Sb2S3 (antimony(III) sulfide), atomically thin sheet by LDA → ionization potential 5.16 eV
shandite-type Rh3In2S2 by r²SCAN → density of states within about 0.4 eV of the Fermi level 0.410 states/eV per atom, shear modulus (Hill average) 55.54 GPa, Young's modulus (Hill average) 142.8 GPa, elastic constant C11 208.8 GPa, elastic constant C12 78.05 GPa, elastic constant C13 65.81 GPa
MgYAl [P-62m] by LDA → density of states within about 0.2 eV of the Fermi level 0.250 states/eV per atom
Cu3VSe3S [R3m] by AM05 → hole mass (harmonic mean over directions) 0.562 m_e, energy of mixing from Cu3VSe4 and Cu3VS4 in the P-43m structure -1.9 meV/atom